## InCuAgF6 (C2/c, no. 15)
r2SCAN results
energy offset ΔE to the next same-spin valence band: 0.07 eV

## TiAgNaBr6 (P312, no. 149)
r2SCAN+rVV10 results
hull distance: 42 meV/atom
cohesive energy per atom: 3.21 eV atom⁻¹
crystallographic density Dx: 4.30 g cm⁻³

## MgBa3Si2O8 (P-3, no. 147)
r2SCAN results
ratio of bulk to shear moduli (K/G): 1.82
longitudinal sound velocity vL: 5.80 km/s
transverse sound velocity: 3.27 km/s
Debye velocity: 3.63 km/s
Debye temperature: 447 K
minimum lattice contribution to the thermal conductivity: 1.2 W m⁻¹ K⁻¹

## FeAl2 (Fd-3m)
r2SCAN results
plasma frequency: 1.16 eV
r.m.s. Fermi speed: 1.03 ×10⁵ m/s
product of resistivity and mean free path: 41.2 ×10⁻¹⁶ Ω m²